Computed values

MgZn3Se4 [P-43m], interstitial Si, an ordered alloy
functional: r²SCAN with HSE06 band edges
remark: a lower state may be missing; the guest may have taken a host atom's site
most positive thermodynamically stable charge state: 4 e

gaseous PH2Ph, name: phenylphosphine
functional: G0W0@ωB97X-D3(BJ)//ωB97X-D3(BJ)
BE of occupied level 7 (levels counted from the highest, degeneracies grouped): 13.8 eV
BE of occupied level 8 (levels counted from the highest, degeneracies grouped): 14.6 eV
BE of occupied level 9 (levels counted from the highest, degeneracies grouped): 15.4 eV
BE of occupied level 10 (levels counted from the highest, degeneracies grouped): 17.2 eV
BE of occupied level 11 (levels counted from the highest, degeneracies grouped): 19.0 eV
BE of occupied level 12 (levels counted from the highest, degeneracies grouped): 19.8 eV

OH-terminated m-HfO<sub>2</sub>(-111) (terminal OH: 2.3 nm⁻², bridging OH: 2.3 nm⁻²), adsorbed product of the step O-MoCl4* + H2O → O-MoCl3(OH)* + HCl (earlier: MoCl5 binds at O-H and loses Cl as HCl), coverage 0.76 per nm²
functional: r²SCAN on r²SCAN+rVV10 geometries
remark: the product may have lower forms
adsorbate-induced vacuum level shift relative to the adsorbate-free surface: 0.36 eV

reaction 2 Al(C2H5)3(g) + 1/3 Ru3(CO)12(g) → RuAl2(s) + 6 C2H4(g) + 4 CO(g) + 3 H2(g)
functional: ωB97M(2) with measured sublimation enthalpies and rev-vdW-DF2's formation energy of the solid
remark: the same calculation in ωB97M-V missed its lab check
reaction enthalpy ΔH at T = 298 K: 5.47 eV

unsupported 6-cation-layer ZrO<sub>2</sub> (100) slab cleaved from the cubic Fm-3m phase, with 1 H2O taken up on each face per 26 Å² cell
functional: HSE06 on r²SCAN+rVV10 geometries
remark: not checked against measurements
total energy of the corresponding bulk phase relative to the bulk m-phase (P21/c): 169.9 meV per cation

amorphous Ga-Zn mixed oxide with a molar Ga-to-Zn ratio of 1:2, O atom (bonded to 1 Ga and 3 Zn; 3.84 Å from the defect) at interstitial H (charge -1; as a hydroxyl; nearest metals Zn at 2.4 Å, Zn at 2.5 Å, Ga at 2.6 Å, Zn at 2.7 Å and Ga at 3.2 Å)
functional: LAK on r²SCAN geometries
remark: such values missed their lab check; a learned potential made the glass; the structure isn't a minimum in HSE06; metals trap two of the electrons, and in HSE06 such forms are almost never as stable as charge +1; includes a lasting rearrangement of the glass
¹⁷O quadrupolar coupling constant C_Q: -2.10 MHz

amorphous oxide with a metal composition of In:Ga:Zn = 3:1:1, In atom (bonded to 3 O and 2 H; to 5 O without the defect; 1.85 Å from the defect) at an O vacancy holding two H (charge 0; as two H on metals; the missing O was bonded to 2 In and 1 Ga; nearest metals In at 1.8 Å, Ga at 2.0 Å, In at 2.9 Å, Zn at 3.1 Å and In at 3.3 Å)
functional: r²SCAN
remark: not checked against measurements; a learned potential made the glass; includes a lasting rearrangement of the glass; with the core hole its sign may differ
In 1s binding energy shift in the initial-state approximation, relative to the In mean in the pristine film: 0.81 eV
In 1s BE shift (initial state only, same atom, defective minus pristine): 0.49 eV

gaseous Pt(NH2)(acac), name: (acetylacetonato)(amido)platinum
functional: ωB97X-D3(BJ)
ZPE: 3.827 eV